* InGaZnO₄ (amorphous, low density, 4.75 g/cm³), Zn atom (bonded to 4 O at 1.95 to 2.09 Å), defect-free, quenched sample 5: LAK on r2SCAN geometries (remark: such values missed their lab check; a learned potential made the glass) ⁶⁷Zn quadrupole coupling constant (C_Q) 23.2 MHz